Simulation summary

Ba2InSbO6 [Fm-3m]; r²SCAN; ΔHf: -2.41 eV/atom
Ta2AsSe2 [R3m]; r²SCAN+rVV10; ΔHf: -0.83 eV/atom
CdSnO3 [Pnma]; r²SCAN; ΔHf: -1.64 eV/atom
ThSi2 [I41/amd]; r²SCAN; ΔHf: -0.61 eV/atom; vs observed: formation enthalpy = -42 kcal/mol (Cc (tetragonal, α), 298 K)